At the r²SCAN with semicore states level, an O atom (bonded to 1 In, 1 Ga and 2 Zn at 1.87 to 2.38 Å) in low-density amorphous InGaZnO4 (5.24 g/cm³) (pristine, quenched model 7) (remark: such values missed their lab check; a learned potential made the glass) shows a ¹⁷O NMR quadrupolar coupling parameter C_Q of -2.23 MHz.